Calculated properties

We ran r2SCAN meta-GGA on AgZnGa5 in C2/c, monoclinic and found that its electronic density of states at the Fermi level N(EF) is 0.32 per eV per atom.

We ran r2SCAN meta-GGA on L12 FeNi3 in Pm-3m, cubic and found that its single-crystal elastic constant C11 is 296 GPa, its single-crystal elastic constant C12 is 167 GPa and its single-crystal elastic constant C44 is 146 GPa. Experimentally, it has a C11 of 246 GPa (298 K), a C12 of 148 GPa (298 K) and a C44 of 124 GPa (298 K).